PBEsol gives Sb₂FeGaO₆ [R3] a formation energy of -1.4 eV per atom. revTPSS predicts that Mg3Mn4O7 [Immm] (-3.6% biaxial strain in the (100) plane, other dimensions held) has a magnetic moment of 1.3 μB/atom. PBEsol gives TaNbC₂ [Cm] an average volume per atom of 11 A^3/atom. PBEsol predicts that MgZnO₂ [P-6m2] (-0.8% strain applied along the [0001] axis) has a softest optical mode frequency at q = 0 (negative if unstable) of 197.9 cm-1, an average high-frequency dielectric constant of 3.907 and a direction-averaged n(0) of 1.977. MACE-MPA-0 (machine-learned potential) gives Sr₂ZrRuO₆ [I4/m] ((100) plane strained biaxially by -0.8%) an E_strained − E_unstrained of 1.404 meV atom⁻¹ and an avg. in-plane stress (+ = tension) of -2.103 GPa. r²SCAN+D3(BJ) predicts that Nb₂WMoS₈ [Pmm2] ((010) plane strained biaxially by +2%) has a N(E) within ~0.4 eV of E_F of 0.386 states/eV per atom, an E_strained − E_unstrained of 12.62 meV atom⁻¹ and an avg. in-plane stress (+ = tension) of 5.136 GPa. PBE gives a sheet of TaMoS2Se2 a N(E) within ~0.2 eV of E_F of 0.508 states/eV per atom. PBE gives HgZnSSe [R3m] (remark: doubtful: the gap is so narrow that the bands may be inverted) a conduction-band effective mass of 0.03 m0.